Relaxed structures from a DFT study of these cases:
- cleavage on the (001) plane of NbP (I41md); NbAs-type structure
- the (001) surface of NbP (I41md); NbAs-type structure, cut between atomic planes 1.91 Å apart, with Nb outermost on one side and P on the other

They can include metastable forms, forms that only their symmetry keeps from distorting, and reference structures, such as a clean host or a free molecule. Many lattices were held, and may come from another functional. Learned potentials proposed many of the starting structures, and made any amorphous part.

The crystal (NbP), relaxed in r2SCAN with the lattice free:
{"group": "I4_1md", "cell": {"a": 3.34, "c": 11.449}, "sites": [["Nb", "4a", 0, 0, 0.7499], ["P", "4a", 0, 0, 0.1671]]}

A slab (6 Nb and 6 P atoms), relaxed in r2SCAN with the first 4 atoms held:
12
Lattice="3.34 0 0 0 3.34 0 0 0 27.8" pbc="T T F"
P 0 1.67 11.975
Nb 1.67 0 12.924
P 0 0 14.837
Nb 1.67 1.67 15.786
P 1.67 0 6.262
Nb 0 1.67 7.178
P 1.67 1.67 9.102
Nb 0 0 10.06
P 1.67 0 17.689
Nb 0 1.67 18.645
P 1.67 1.67 20.567
Nb 0 0 21.38

A slab (6 Nb and 6 P atoms), relaxed in r2SCAN with the first 4 atoms held:
12
Lattice="3.34 0 0 0 3.34 0 0 0 27.8" pbc="T T F"
P 0.001 1.669 11.975
Nb 1.671 3.339 12.924
P 0.001 3.339 14.837
Nb 1.671 1.669 15.786
P 1.683 3.339 6.266
Nb 0.014 1.669 7.182
P 1.681 1.669 9.104
Nb 0.01 3.339 10.064
P 1.669 3.339 17.682
Nb 3.338 1.669 18.575
Nb 1.667 3.339 20.414
P 3.336 1.669 21.283

The crystal (NbP), relaxed in PBEsol with the lattice free:
{"group": "I4_1md", "cell": {"a": 3.322, "c": 11.289}, "sites": [["Nb", "4a", 0, 0, 0.7496], ["P", "4a", 0, 0, 0.1674]]}

The crystal (NbP), relaxed in RPBE with the lattice free:
{"group": "I4_1md", "cell": {"a": 3.361, "c": 11.487}, "sites": [["Nb", "4a", 0, 0, 0.7498], ["P", "4a", 0, 0, 0.1672]]}
